1. molybdenum (No. 229), fluorine displaced off-center from the molybdenum lattice site: RPBE (remark: not checked against measurements) ΔEf relative to the most stable F site 0.00 eV
2. Ag (Fm-3m), F on Ag's site: RPBE (remark: not checked against measurements) ΔEf relative to the most stable F site 0.00 eV
3. titanium monosilicide (No. 62), fluorine displaced off-center from the titanium lattice site: DFT (r2SCAN) (remark: not checked against measurements) formation energy above that of the most favorable F site, at the Ti-rich extreme where the formation energy of a native defect falls to zero 5.50 eV, formation energy above that of the most favorable F site, at the Si-rich extreme where the formation energy of a native defect falls to zero 0.00 eV, relative formation energy of F (most stable site = 0) at chemical potentials midway between the two limits 1.99 eV
4. elemental rhodium (No. 225), interstitial F: DFT (PBEsol) (remark: not checked against measurements; may not be converged with the cell's size) ΔEf relative to the most stable F site 1.57 eV